cubic GaNiP [F-43m] was studied in r²SCAN, where its DOS near EF (about ±0.2 eV) equals 0.276 states/eV per atom, its avg. Fermi velocity vF equals 6.167 10⁵ m/s, its direction-averaged ωp equals 4.587 eV and its directionally averaged resistivity–mean free path product equals 15.32 10⁻¹⁶ Ω m².
Within HISS, tetragonal CoFeNi₂ [P4/mmm] ((001) biaxial strain, ε = -2%) (remark: doubtful: it relaxed to a cell whose proportions differ from the given one's by over 8%) is found to have a computed band gap of 0.00 eV.
Within r²SCAN, monoclinic InPS₂Se₂ [C2] is found to have a formation energy from the elements of -0.44 eV per atom.
Within r²SCAN, tetragonal TaAs (tantalum monoarsenide) [I4₁md] is found to have a mean atomic volume of 17.4 A^3/atom.